## amorphous In-Ga oxide (In:Ga = 1:2), O atom (bonded to 2 In and 1 Ga; 3.66 Å from the defect) at an O vacancy holding two H (charge +2; as one H on metal and a hydroxyl; the missing O was bonded to 2 In and 1 Ga; nearest metals Ga at 1.9 Å, In at 2.3 Å, In at 2.4 Å, In at 3.4 Å and Ga at 3.5 Å)
HSE06 on r2SCAN geometries results
remark: such values missed their lab check; a learned potential made the glass; includes a lasting rearrangement of the glass
¹⁷O quadrupolar coupling constant C_Q: 5.87 MHz

## amorphous phase of In-Ga-Zn-O with 3:1:1 cation stoichiometry, O atom (bonded to 3 In and 1 Ga; 3.65 Å from the defect) at interstitial H (charge +1; as a hydroxyl; nearest metals Zn at 2.2 Å, In at 2.4 Å, In at 2.6 Å, Ga at 2.6 Å and In at 2.9 Å)
HSE06 on r2SCAN geometries results
remark: such values missed their lab check; a learned potential made the glass
¹⁷O quadrupolar coupling constant C_Q: -3.58 MHz

## amorphous In-Ga-O with In:Ga = 2:1, O atom (bonded to 3 In and 1 Ga at 2.04 to 2.32 Å), defect-free, melt-quenched sample 6
LAK on r2SCAN geometries results
remark: such values missed their lab check; a learned potential made the glass
¹⁷O quadrupolar coupling constant C_Q: -2.21 MHz

## amorphous phase of In-Ga-Zn-O with 1:1:2 cation stoichiometry, O atom (bonded to 1 In, 1 Ga and 1 Zn; 3.33 Å from the defect) at an O vacancy holding one H (charge -1; as H on metal; the missing O was bonded to 1 Ga and 2 Zn; nearest metals Zn at 1.6 Å, Ga at 1.7 Å, Zn at 2.1 Å, Zn at 3.2 Å and Ga at 3.3 Å)
HSE06 on r2SCAN geometries results
remark: such values missed their lab check; a learned potential made the glass; it may ionize in a larger cell; metals trap two of the electrons, and in HSE06 such forms are almost never as stable as charge +1; the sign means little, as η is near 1
¹⁷O quadrupolar coupling constant C_Q: -5.05 MHz

## amorphous Ga-Zn-O with Ga:Zn = 5:1, O atom (bonded to 3 Ga and 1 Zn; to 3 Ga without the defect; 3.94 Å from the defect) at an O vacancy (charge +2; the missing O was bonded to 2 Ga and 1 Zn; nearest metals Ga at 2.1 Å, Ga at 2.5 Å, Zn at 2.6 Å, Ga at 2.9 Å and Ga at 3.3 Å)
r2SCAN results
remark: such values missed their lab check; a learned potential made the glass; includes a lasting rearrangement of the glass
¹⁷O quadrupolar coupling constant C_Q: 4.36 MHz
EFG tensor asymmetry: 0.79

## amorphous Ga-Zn-O with Ga:Zn = 1:2, O atom (bonded to 1 Ga and 2 Zn at 1.84 to 1.89 Å), defect-free, melt-quenched sample 7
LAK on r2SCAN geometries results
remark: such values missed their lab check; a learned potential made the glass
¹⁷O quadrupolar coupling constant C_Q: 4.12 MHz

## amorphous phase of In-Ga-Zn-O with 5:1:3 cation stoichiometry, O atom (bonded to 3 In and 1 Zn at 2.01 to 2.36 Å), defect-free, melt-quenched sample 6
r2SCAN with semicore states results
remark: such values missed their lab check; a learned potential made the glass
¹⁷O quadrupolar coupling constant C_Q: -2.88 MHz

## amorphous In-Zn-O with In:Zn = 1:1, O atom (bonded to 3 In and 1 Zn at 2.04 to 2.28 Å), defect-free, melt-quenched sample 7
LAK on r2SCAN geometries results
remark: such values missed their lab check; a learned potential made the glass
¹⁷O quadrupolar coupling constant C_Q: 2.09 MHz

## amorphous phase of In-Ga-Zn-O with 1:4:1 cation stoichiometry, O atom (bonded to 1 In and 3 Ga; 3.17 Å from the defect) at an O vacancy (charge +2; the missing O was bonded to 1 In, 1 Ga and 1 Zn; nearest metals Zn at 2.2 Å, In at 2.4 Å, Ga at 2.7 Å, Ga at 3.2 Å and Ga at 3.8 Å)
HSE06 on r2SCAN geometries results
remark: such values missed their lab check; a learned potential made the glass; the sign means little, as η is near 1
¹⁷O quadrupolar coupling constant C_Q: 2.39 MHz

## amorphous Ga-Zn-O with Ga:Zn = 1:1, O atom (bonded to 2 Ga and 1 Zn at 1.82 to 1.95 Å) (the lower in coupling of 2 such), defect-free, melt-quenched sample 6
r2SCAN with semicore states results
remark: such values missed their lab check; a learned potential made the glass
¹⁷O quadrupolar coupling constant C_Q: 5.64 MHz

## amorphous In-Ga-Zn oxide (In:Ga:Zn = 3:1:2), O atom (bonded to 3 In and 1 Zn; 2.71 Å from the defect) at an O vacancy with one H 2.1 Å away (charge -1; as H on metal; the missing O was bonded to 3 In; the metals nearest to the vacant site are In at 1.8 Å, In at 2.1 Å, In at 2.5 Å, In at 3.7 Å and In at 3.7 Å)
LAK on r2SCAN geometries results
remark: such values missed their lab check; a learned potential made the glass; the structure isn't a minimum in HSE06; it may ionize in a larger cell; metals trap two of the electrons, and in HSE06 such forms are almost never as stable as charge +1
¹⁷O quadrupolar coupling constant C_Q: 1.31 MHz

## amorphous In-Ga-O with In:Ga = 3:1, O atom (bonded to 2 In and 1 Ga; 3.75 Å from the defect) at an O vacancy (charge +2; the missing O was bonded to 3 In and 1 Ga; nearest metals In at 1.9 Å, In at 2.2 Å, Ga at 2.4 Å, In at 2.6 Å and In at 3.3 Å)
LAK on r2SCAN geometries results
remark: such values missed their lab check; a learned potential made the glass
¹⁷O quadrupolar coupling constant C_Q: 4.20 MHz